Task: estimate the optB88-vdW//r2SCAN+rVV10 result for the reaction [C5H7O2]* + Ru(EtCp)(dmpd) → dmpd* + [C5H7O2]Ru(EtCp) (Ru(EtCp)(dmpd) = (2,4-dimethylpentadienyl)(ethylcyclopentadienyl)ruthenium) at a full inhibitor layer of acetylacetone (enol) (bound by Hacac + NH2* → C5H7O2* + NH3; 3.4 per nm²), less one molecule per cell, on amorphous Si3N4 with 4.3 NH2 and 4.3 NH per nm² (1.16 nm² cell) (remark: not checked against measurements; crowded by its periodic images; from a constrained structure, not a true saddle; its edge-sharing tetrahedra may be unusually reactive; one patch of a glass that a learned potential made; the slab has a lower form).
Answer: E_TS − E_IS, with the adsorbed state as initial state (IS) 7.08 eV